- amorphous 2:3:1 indium-gallium-zinc oxide, O atom (neighbours Ga at 1.83 Å (which has 4 O), Ga at 1.91 Å (5 O), Zn at 1.91 Å (4 O); 1.79 Å from the defect) at an O vacancy (charge +2; the missing O was bonded to 1 In, 1 Ga and 1 Zn; nearest metals Zn at 1.7 Å, Ga at 1.9 Å, In at 2.3 Å, Ga at 3.5 Å and Ga at 3.8 Å): LAK ΔSCF on r2SCAN geometries (remark: not checked against measurements; a learned potential made the glass; without the cell's charged background, about 0.2 eV higher per unit of positive charge) O 1s core-level binding energy shift relative to the O average in the defect-free film 0.52 eV
- non-crystalline Ga2O3, O atom (neighbours Ga at 1.78 Å (which has 4 O), Ga at 1.81 Å (4 O); 3.04 Å from the defect) at an O vacancy with one H 2.5 Å away (charge -1; as H on metal; the missing O was bonded to 3 Ga; the metals nearest to the vacant site are Ga at 1.1 Å, Ga at 1.6 Å, Ga at 2.5 Å, Ga at 3.1 Å and Ga at 3.4 Å): r2SCAN ΔSCF (remark: not checked against measurements; a learned potential made the glass; metals trap two of the electrons; without the cell's charged background, about 0.2 eV higher per unit of positive charge) O 1s core-level binding energy shift relative to the O average in the defect-free film -0.88 eV
- monoclinic HfO2(010) slab contacted on both sides by TiN(001), O atom (bonded to 1 Al at 1.77 Å, 1 Hf at 1.99 Å and 1 Ti at 2.04 Å; bonded to the added Al; 2.0 Å into the monoclinic HfO2(010) from the electrode's outer plane) at Al on Hf's site (3.3 Å into the monoclinic HfO2(010) from the electrode's outer plane) in a stack: r2SCAN ΔSCF (remark: atoms' shifts narrowly missed their lab check; one small model of the interface; the stack has a lower, rebuilt form) defect-induced shift in the O 1s binding energy of the same atom -0.26 eV
- amorphous 5:1:6 indium-gallium-zinc oxide, O atom (neighbours Zn at 1.91 Å (which has 5 O), Zn at 1.93 Å (5 O), Zn at 1.95 Å (5 O), Ga at 2.08 Å (5 O); 3.65 Å from the defect) at an O vacancy holding one H (charge +1; as H on metal; the missing O was bonded to 2 In and 2 Zn; nearest metals Zn at 2.0 Å, In at 2.1 Å, In at 2.1 Å, Ga at 3.7 Å and Ga at 3.7 Å): LAK ΔSCF on r2SCAN geometries (remark: not checked against measurements; a learned potential made the glass; includes a lasting rearrangement of the glass; without the cell's charged background, about 0.2 eV higher per unit of positive charge) O 1s core-level binding energy shift relative to the O average in the defect-free film -0.40 eV
- hexagonal La2O3, zirconium–oxygen defect pair (Zr_{La}–O_{i}), charge +1, on the O site with 6 La at 2.73 Å, atom: O with 1 O at 1.47 Å, 1 Zr at 2.27 Å and 3 La at 2.50 to 3.11 Å, part of the defect: PBEsol ΔSCF on r2SCAN geometries (remark: such values missed their lab check) ΔE_B(O 1s) relative to the perfect-crystal O site average 2.84 eV
- β-Si3N4 (0001) facet functionalized with NH2 at 6.0/nm² and NH at 6.0/nm², O atom (in C5H4F3O2, which has no bond to the surface; bonded to C; accepting 2 H bonds from N; one of 2 alike) of reacted trifluoroacetylacetone (enol) (split into C5H4F3O2 (with no bond to the surface) and H (on N)), coverage 0.67 per nm²: r2SCAN ΔSCF on r2SCAN+rVV10 geometries (remark: not checked against measurements; other products may be lower) core-level O 1s binding-energy shift (relative to O bonded to C in gaseous Htfac) -3.04 eV, initial-state part of the O 1s shift (relative to O bonded to C in gaseous Htfac) -1.97 eV, final-state (screening) part of the O 1s shift (relative to O bonded to C in gaseous Htfac) -1.07 eV
- amorphous InGaZnO4 (cooled at 270 K/ps), O atom (neighbours Ga at 1.87 Å (which has 4 O), Zn at 1.97 Å (4 O), Ga at 2.05 Å (4 O), Zn at 2.12 Å (4 O); 2.38 Å from the defect) at an O vacancy with one H 2.3 Å away (charge -1; as H on metal; the missing O was bonded to 2 In and 2 Zn; the metals nearest to the vacant site are Zn at 1.6 Å, In at 1.8 Å, Zn at 1.9 Å, In at 2.3 Å and Ga at 3.4 Å): HSE06 ΔSCF on r2SCAN geometries (remark: not checked against measurements; a learned potential made the glass; it may ionize in a larger cell; metals trap two of the electrons, and in HSE06 such forms are almost never as stable as charge +1; without the cell's charged background, about 0.2 eV higher per unit of positive charge) O 1s core-level binding energy shift relative to the O average in the defect-free film 0.22 eV
- amorphous 3:1:2 indium-gallium-zinc oxide, O atom (neighbours Ga at 1.98 Å (which has 4 O), Zn at 2.11 Å (4 O), In at 2.12 Å (5 O), Ga at 2.22 Å (5 O); 2.39 Å from the defect) at an O vacancy (charge 0; the missing O was bonded to 3 In and 1 Ga; nearest metals In at 1.5 Å, Ga at 1.8 Å, In at 2.3 Å, In at 2.4 Å and Zn at 3.0 Å): r2SCAN ΔSCF (remark: not checked against measurements; a learned potential made the glass; it may ionize in a larger cell) O 1s core-level binding energy shift relative to the O average in the defect-free film 0.01 eV
- pristine Al(111), O atom (in C12H10Co2O6; bonded to C; one of 4 alike) of reacted dicobalt hexacarbonyl tert-butylacetylene (rearranged), coverage 0.91 per nm²: PBEsol ΔSCF on r2SCAN+rVV10 geometries (remark: not checked against measurements; other products may be lower) ΔE_B(O 1s) + Φ(adsorbate-free surface), relative to gaseous Co2(CO)6(HC≡CtBu), O bonded to C -2.51 eV
- bare rutile TiO2(110), O atom (in CHO2; bonded to C, and to Ti of the surface; one of 2 alike) of reacted HCOOH (split into CHO2 (on Ti) and H (on O)), coverage 0.87 per nm²: r2SCAN ΔSCF on r2SCAN+rVV10 geometries (remark: not checked against measurements; other products may be lower) O 1s binding energy shift relative to O bonded to C in gas-phase HCOOH -0.79 eV, initial-state contribution to the oxygen 1s chemical shift from oxygen bonded to carbon in HCOOH vapour 1.66 eV, final-state component ΔE_final of the O 1s shift from O bonded to C in HCOOH gas -2.45 eV
- amorphous 10:1:1 indium-gallium-zinc oxide, O atom (neighbours Zn at 1.88 Å (which has 3 O), In at 2.18 Å (5 O), In at 2.29 Å (6 O), In at 2.36 Å (6 O); 2.85 Å from the defect) at an O vacancy (charge +2; the missing O was bonded to 2 In and 1 Zn; nearest metals In at 2.4 Å, Zn at 2.5 Å, In at 2.6 Å, In at 3.3 Å and In at 3.6 Å): HSE06 ΔSCF on r2SCAN geometries (remark: not checked against measurements; a learned potential made the glass; the structure isn't a minimum in HSE06; includes a lasting rearrangement of the glass; without the cell's charged background, about 0.2 eV higher per unit of positive charge) O 1s core-level binding energy shift relative to the O average in the defect-free film 0.30 eV
- Pt(111)/monoclinic HfO2(010)/Pt(111) stack, O atom (bonded to 3 Hf at 2.03 to 2.16 Å; 0.5 Å from the defect's centre; 3.7 Å into the monoclinic HfO2(010) from the electrode's outer plane) at an O vacancy (4.1 Å into the monoclinic HfO2(010) from the electrode's outer plane) in a stack: r2SCAN ΔSCF (remark: atoms' shifts narrowly missed their lab check; one small model of the interface; atoms move off their sites; the defect has rebonded away from its first site) defect-induced shift in the O 1s binding energy of the same atom 0.81 eV
- a-Al2O3 with OH coverage of 7.2 nm⁻², O atom (bonded to P, and to Al of the surface) of intact adsorbed BuPO3H2, coverage 0.45 per nm²: HSE06 ΔSCF on r2SCAN+rVV10 geometries (remark: not checked against measurements; one small patch, and a learned potential made the glass; the surface is metastable, as it has a lower form) core-level O 1s binding-energy shift (relative to O bonded to P in gaseous BuPO3H2) 0.61 eV
- amorphous Al2O3 on amorphous InGa3Zn2O8, O atom (bonded to 3 Al at 1.77 to 1.87 Å; 2.4 Å from the defect's centre; 5.3 Å into the amorphous Al2O3 from the other interface) at an O vacancy (charge 0; 5.2 Å into the amorphous Al2O3 from the interface) in a stack: HSE06 ΔSCF (remark: atoms' shifts narrowly missed their lab check; one small model of the interface) O 1s BE shift (reference: mean peak position inside the amorphous Al2O3, defect absent) -0.09 eV
- pristine Cu(111), O atom (bonded to C; O-C 1.14 Å) of intact adsorbed Ni(CO)4, coverage 1.14 per nm²: RPBE ΔSCF on r2SCAN+rVV10 geometries (remark: not checked against measurements; a charge-transfer final state, so the main line may lie higher) ΔBE(O 1s) vs. O bonded to C in Ni(CO)4(g) (adsorbate-free surface work function Φ added) -2.07 eV
- zinc-blende GaP (F-43m), Cd on Ga's site next to O on P's site, charge 0, atom: O with 3 Ga at 2.06 Å and 1 Cd at 2.59 Å, part of the defect: r2SCAN ΔSCF (remark: such values missed their lab check; one k-point can split like atoms by about 0.3 eV) O 1s core-level shift with respect to O_P in the +1 charge state -0.12 eV, O 1s initial-state CLS vs. O_P (q = +1) -0.04 eV, O 1s XPS shift due to final-state effects (referenced to oxygen substituting for phosphorus in the +1 charge state) -0.08 eV
- model 2 of an amorphous SiO2 film on amorphous InGaZnO4, O atom (bonded to 3 Si at 1.77 to 1.78 Å; 2.0 Å from the defect's centre; 5.9 Å into the amorphous SiO2 from the interface) at an O vacancy (charge +2; 5.7 Å into the amorphous SiO2 from the interface) in a stack: r2SCAN ΔSCF on HSE06 geometries (remark: atoms' shifts narrowly missed their lab check; one small model of the interface; atoms move off their sites; includes this model's interface dipole) O 1s BE shift (reference: mean peak position inside the amorphous InGaZnO4, defect absent) 5.00 eV
- nitrided SiO2/Si(001), O atom (bonded to 2 Si at 1.63 to 1.64 Å with an angle of 152°; 1.6 Å from the defect's centre; 5.5 Å into the amorphous SiO2 from the other interface) at a Si dangling bond (backed by three O) (charge 0; spin moment 1 μB; 5.9 Å into the amorphous SiO2 from the interface) in a stack: HSE06 ΔSCF (remark: atoms' shifts narrowly missed their lab check; one small model of the interface; the mean of any spin-split line) O 1s BE shift (reference: mean peak position inside the amorphous SiO2, defect absent) -0.17 eV
- amorphous In-Ga-O with In:Ga = 2:1, O atom (neighbours Ga at 1.95 Å (which has 5 O), In at 2.11 Å (6 O), In at 2.22 Å (6 O), In at 2.26 Å (6 O); 2.74 Å from the defect) at interstitial H (charge -1; as H on metal; nearest metals In at 1.9 Å, In at 1.9 Å, Ga at 2.6 Å, In at 3.2 Å and Ga at 3.3 Å): HSE06 ΔSCF on r2SCAN geometries (remark: not checked against measurements; a learned potential made the glass; usually not the lowest form at this charge; includes a lasting rearrangement of the glass; without the cell's charged background, about 0.2 eV higher per unit of positive charge) O 1s core-level binding energy shift relative to the O average in the defect-free film -0.67 eV